Simulation summary

| Formula | Symmetry | Theory | Wavelength of the reflectance dip [nm] | Reflectance at the dip [%] |
|---|---|---|---|---|
| La5Sn3I | P6_3/mcm | r²SCAN | 690 | 43 |
| Ti2Co2RhIrSi2 | P-4m2 | r²SCAN | 600 | 46 |
| V5Mn4Rh | P4/mmm | r²SCAN | 460 | 48 |
| CaMgSn | P-62m | r²SCAN | 400 | 55 |
| K8SrTe6 | I-42m | r²SCAN+rVV10 | 600 | 9 |
| Mg4Ni2In3 | C2/m | r²SCAN | 570 | 56 |
| HfZr2Ru3 | P4/mmm | r²SCAN | 440 | 48 |
| V3W2Cr4 | P-3m1 | r²SCAN | 410 | 57 |
| HfPtCu | I4mm | r²SCAN | 400 | 40 |
| YbC2 | I4/mmm | r²SCAN | 400 | 11 |
| AlSb2O6 | P321 | r²SCAN | 750 | 3 |
| Y2MnAgC | P4/mmm | r²SCAN | 620 | 37 |
| HfZrPd2Cu2Al2 | P-4m2 | r²SCAN | 400 | 35 |
| Mg2Ag3 | C2/m | r²SCAN | 580 | 61 |
| Sc4Co2CuZn | R-3m | r²SCAN | 420 | 36 |
| Ca5Rh12Ga7 | R-3m | r²SCAN | 630 | 61 |